SiMe(OMe)3 adsorbed on α-cristobalite SiO2(101) with 4.9 single silanols per nm², coverage 0.61 per nm², intact
functional: RPBE-D3//r2SCAN+rVV10
remark: the same calculation in r2SCAN+rVV10 missed its lab check
adsorption energy (negative if bound): -0.94 eV

Cu(111) with adsorbed N2H4 and no other surface species or termination layer, coverage 1.14 per nm², intact
functional: RPBE
remark: the same calculation in r2SCAN+rVV10 missed its lab check
adsorption energy (negative if bound): -0.12 eV

HexSH adsorbed on bare Cu2O(111), coverage 0.81 per nm², intact
functional: r2SCAN+rVV10
remark: not checked against measurements
adsorption energy (negative if bound): -2.12 eV

HF adsorbed on TiN(111), with a full layer of F in the places of the next N, coverage 1.08 per nm², intact
functional: rev-vdW-DF2
remark: not checked against measurements; an idealized termination
adsorption energy (negative if bound): -0.13 eV

atomic O adsorbed on amorphous Si3N4 with 4.3 NH2 and 4.3 NH per nm², coverage 0.86 per nm²
functional: RPBE-D3//r2SCAN+rVV10
remark: not checked against measurements; one small patch, and a learned potential made the glass; the surface is metastable, as it has a lower form; a bond of the surface opens
adsorption energy (negative if bound): -3.38 eV
adsorption energy (against half a free O2 molecule): -0.48 eV

CpH adsorbed on Si-terminated hexagonal MoSi2(10-11)
functional: r2SCAN+rVV10//rev-vdW-DF2
remark: the same calculation in rev-vdW-DF2 missed its lab check
adsorption energy (negative if bound): -1.53 eV
formation energy (against CH4(g) and H2(g)): 5.23 eV

octafluorocyclobutane adsorbed on Ir(111), with a quarter layer of O in fcc hollows (2×2), coverage 0.98 per nm², intact
functional: r2SCAN+rVV10
remark: not checked against measurements
adsorption energy (negative if bound): -0.50 eV

WCl5/CoSi2(111) adsorption system, bare substrate with Si-Co-Si trilayer termination, coverage 0.91 per nm², intact
functional: rev-vdW-DF2
remark: not checked against measurements; at best metastable, as a reacted form is lower in r2SCAN+rVV10
adsorption energy (negative if bound): -2.05 eV

atomic Br adsorbed on Al-terminated Al3Ta(110)
functional: RPBE//rev-vdW-DF2
remark: the same calculation in rev-vdW-DF2 missed its lab check
adsorption energy (negative if bound): -3.04 eV
formation energy (against HBr(g) and H2(g)): -1.45 eV

SiBr4 adsorbed on Si0.5Ge0.5(100)-(2×1), with one H on each dimer atom, coverage 0.82 per nm², intact
functional: r2SCAN+rVV10
remark: not checked against measurements; one random arrangement of the alloy
adsorption energy (negative if bound): -0.38 eV

RhCp(CO)2 adsorbed on Rh(111) precovered with 10.2 O per nm², 1.57 nm² cell
functional: RPBE//rev-vdW-DF2
remark: the same calculation in rev-vdW-DF2 missed its lab check on clean surfaces
adsorption energy (negative if bound): 0.14 eV

Al(C2H5)Cl2 on the γ-TiAl(110) surface terminated by Al
functional: optB88-vdW//rev-vdW-DF2
remark: the same calculation in rev-vdW-DF2 missed its lab check
adsorption energy (negative if bound): -1.81 eV
formation energy (against Al(s), CH4(g), HCl(g) and H2(g)): -2.82 eV

RuO4 on unpassivated amorphous InGaZnO4, coverage 0.86 per nm², intact
functional: HSE06-D3//r2SCAN+rVV10
remark: not checked against measurements; one small patch, and a learned potential made the glass
adsorption energy (negative if bound): -0.77 eV

NH3 on the SrO-terminated, hydroxylated tetragonal SrTiO3(001) surface (3.3 nm⁻² OH bridging two Sr atoms, 3.3 nm⁻² lattice OH), coverage 0.83 per nm², intact
functional: r2SCAN+rVV10
remark: not checked against measurements; the real surface's reconstruction is left out; the surface is metastable, as it has a lower form
adsorption energy (negative if bound): -0.67 eV

adsorbed CoH(PF3)4 on Co(0001)
functional: RPBE//rev-vdW-DF2
remark: the same calculation in rev-vdW-DF2 missed its lab check
adsorption energy (negative if bound): 0.36 eV
formation energy (against Co(s), HF(g), PH3(g) and H2(g)): -5.13 eV

CF3 adsorbed on bare NiSi(010), in the setting Pnma, whose b is the shortest axis, coverage 0.89 per nm², intact
functional: r2SCAN+rVV10
remark: not checked against measurements; the thin slab distorts; the surface is metastable, as it has a lower form; at best metastable, as a reacted form is lower in r2SCAN+rVV10
adsorption energy (negative if bound): -2.71 eV

HCOOH adsorbed on bare Ru(0001), coverage 0.99 per nm², intact
functional: r2SCAN+rVV10
remark: this method missed its lab check; at best metastable, as a reacted form is lower in r2SCAN+rVV10
adsorption energy (negative if bound): -1.01 eV

MeSO3H adsorbed on amorphous Al2O3 with 7.2 OH per nm², coverage 0.90 per nm², intact
functional: RPBE-D3//r2SCAN+rVV10
remark: not checked against measurements; one small patch, and a learned potential made the glass; the surface is metastable, as it has a lower form; at best metastable, as a reacted form is lower in r2SCAN+rVV10
adsorption energy (negative if bound): -1.21 eV

adsorbed C2H4 on Si(111):H with every surface Si site bearing one H, coverage 0.87 per nm², intact
functional: rev-vdW-DF2//r2SCAN+rVV10
remark: not checked against measurements; at best metastable, as a reacted form is lower in r2SCAN+rVV10
adsorption energy (negative if bound): -0.14 eV

(3-aminopropyl)triethoxysilane adsorbed on bare W(110), coverage 0.67 per nm², intact
functional: vdW-DF2
remark: the same calculation in r2SCAN+rVV10 missed its lab check
adsorption energy (negative if bound): -1.55 eV

atomic Br adsorbed on hydroxylated monoclinic HfO2(-111), with 2.3 terminal OH and 2.3 bridging OH per nm², coverage 0.76 per nm²
functional: r2SCAN+rVV10
remark: not checked against measurements
adsorption energy (negative if bound): -1.08 eV
adsorption energy (against half a free Br2 molecule): 0.09 eV

CH2CO adsorbed on Ni-terminated δ-Ni2Si(100) (axes b < a < c)
functional: optB88-vdW//rev-vdW-DF2
remark: the same calculation in rev-vdW-DF2 missed its lab check
adsorption energy (negative if bound): -1.34 eV
formation energy (against CH4(g), H2O(g) and H2(g)): 2.44 eV

HfCl4 adsorbed on the hydroxylated monoclinic ZrO2 (001) surface (7.5 bridging OH/nm²), coverage 0.93 per nm², intact
functional: ωB97M-V//r2SCAN+rVV10
remark: not checked against measurements
adsorption energy (negative if bound): -2.97 eV

AlMe3 adsorbed on bare α-MoO3(010), coverage 0.77 per nm², intact
functional: HSE06-D3//r2SCAN+rVV10
remark: not checked against measurements; the gap nearly closes, so it's sensitive to the cell and method; counts from the monomer, though the vapour can be largely dimers; at best metastable, as a reacted form is lower in r2SCAN+rVV10
adsorption energy (negative if bound): -0.68 eV

CoCp(CO)2 adsorbed on AlN(0001), with NH2 on three in four of the top Al atoms and NH3 on the rest, coverage 1.00 per nm², intact
functional: HSE06-D3//r2SCAN+rVV10
remark: not checked against measurements; the slab has an unscreened polarization field
adsorption energy (negative if bound): -0.60 eV

I adsorbed atomically on IrSi(011) with Si termination (axes b < a < c)
functional: optB88-vdW//rev-vdW-DF2
remark: the same calculation in rev-vdW-DF2 missed its lab check
adsorption energy (negative if bound): -2.56 eV
formation energy (against HI(g) and H2(g)): -1.48 eV

H2S adsorbed on hydroxylated bixbyite Y2O3(111), with 3.1 bridging OH per nm², coverage 0.52 per nm², intact
functional: RPA+rSE@PBEsol//r2SCAN+rVV10
remark: not checked against measurements; at best metastable, as a reacted form is lower in r2SCAN+rVV10
adsorption energy (negative if bound): -0.55 eV

CH3Br adsorbed on the Al-terminated Al3Ti(110) surface
functional: RPBE//rev-vdW-DF2
remark: the same calculation in rev-vdW-DF2 missed its lab check
adsorption energy (negative if bound): 0.02 eV
formation energy (against CH4(g), HBr(g) and H2(g)): 0.86 eV

MoO2Cl2 on defective single-layer MoS2 (unsupported), with 1 in 16 S sites of the top S layer vacant, coverage 0.72 per nm², intact
functional: RPBE-D3//r2SCAN+rVV10
remark: not checked against measurements; at best metastable, as a reacted form is lower in r2SCAN+rVV10
adsorption energy (negative if bound): -0.57 eV

BuNH2 adsorbed on hydroxylated anatase TiO2(001), with 4.7 terminal OH per nm², coverage 0.78 per nm², intact
functional: rev-vdW-DF2//r2SCAN+rVV10
remark: not checked against measurements; the real surface's reconstruction is left out; at best metastable, as a reacted form is lower in r2SCAN+rVV10
adsorption energy (negative if bound): -1.07 eV

Rh(CH2CHCH2)(CO)2 adsorbed on Si-terminated MnP-type RhSi(011) (axes b < a < c)
functional: rev-vdW-DF2
remark: this method missed its lab check
adsorption energy (negative if bound): -2.82 eV
formation energy (against Rh(s), CH4(g), H2O(g) and H2(g)): 4.85 eV

CH3NC(CH3)NCH2 adsorbed on Al/Sc-terminated Al3Sc(111) precovered with 12.1 N per nm², 1.16 nm² cell
functional: rev-vdW-DF2
remark: this method missed its lab check on clean surfaces; the surface itself rearranges; the layer has a lower arrangement that the search missed; may include a further rebuilding of the surface
adsorption energy (negative if bound): -4.46 eV
change in adsorption energy from the clean surface (positive if weaker): -1.38 eV